Mn2Au(001) on WC(10-10) by r2SCAN+rVV10 → interfacial work of separation 3.78 J m⁻², shortest interfacial contact distance 1.87 angstrom, work function difference (Mn2Au minus WC) -1.60 eV
YNi2(100) on Mg(10-10), fit 4 by r2SCAN+rVV10 → interfacial work of separation 2.27 J m⁻², shortest interfacial contact distance 2.51 angstrom, work function difference (YNi2 minus Mg) 0.395 eV
tetragonal YSi2(101) on YCo5(10-10) by r2SCAN+rVV10 → interfacial work of separation 3.53 J m⁻², shortest interfacial contact distance 2.23 angstrom, work function difference (YSi2 minus YCo5) -0.108 eV
Pnma Ni2Si(001) on Pnma PbBr2(100) by r2SCAN+rVV10 (remark: this method failed a lab check: work of separation) → interfacial work of separation 0.936 J m⁻²
cubic HfO2(111) on CdTe(111)B by r2SCAN+rVV10 → interfacial work of separation 0.407 J m⁻², shortest interfacial contact distance 2.23 angstrom, interface dipole Δ -0.608 eV
P21/c Pd7Se2(100) on Fm-3m Pt(111), fit 2 by r2SCAN+rVV10 → interfacial work of separation 2.88 J m⁻², shortest interfacial contact distance 2.62 angstrom, work function difference (Pd7Se2 minus Pt) -0.693 eV
Ru(0001) on AlB2-type YSi2(11-20) by r2SCAN+rVV10 → interfacial work of separation 3.60 J m⁻², shortest interfacial contact distance 2.38 angstrom, work function difference (Ru minus YSi2) 1.36 eV
Ga2AsP(100) [zincblende (110)] on rhombohedral BaTiO3(11-20) by r2SCAN+rVV10 → interfacial work of separation 1.26 J m⁻², shortest interfacial contact distance 1.96 angstrom, interface dipole Δ 1.97 eV
Ag(100) on TlErS2(0001), fit 2 by r2SCAN+rVV10 (remark: this method failed a lab check: work of separation) → interfacial work of separation 0.499 J m⁻²
AlInAs2(100) [zincblende (110)] on B2O3(01-11) by r2SCAN+rVV10 → interfacial work of separation 0.340 J m⁻², shortest interfacial contact distance 1.86 angstrom, interface dipole Δ -0.273 eV
Al(110) on InGaP2(100) [zincblende (110)], fit 4 by r2SCAN+rVV10 (remark: this method failed a lab check: work of separation) → interfacial work of separation 1.14 J m⁻²
Cc Cu2SiSe3(010) on P43212 Cu2S(100) by r2SCAN+rVV10 → interfacial work of separation 0.541 J m⁻², shortest interfacial contact distance 2.22 angstrom, interface dipole Δ 0.0412 eV
MgS(100) on tetragonal ZrO2(001) by r2SCAN+rVV10 → interfacial work of separation 1.65 J m⁻², shortest interfacial contact distance 1.98 angstrom, interface dipole Δ -0.782 eV
Pd(100) on perovskite CaSnO3(010) by r2SCAN+rVV10 (remark: this method failed a lab check: work of separation) → interfacial work of separation 1.95 J m⁻²
InSe(0001) [P-6m2] on hexagonal MoTe2(0001), fit 2 by r2SCAN+rVV10 → interfacial work of separation 0.246 J m⁻², shortest interfacial contact distance 3.68 angstrom, interface dipole Δ 0.0858 eV
Pmc21 AlInN2(100) [wurtzite (11-20)] on Fm-3m AgCl(100) by r2SCAN+rVV10 → interfacial work of separation 1.54 J m⁻², shortest interfacial contact distance 2.17 angstrom, interface dipole Δ -1.27 eV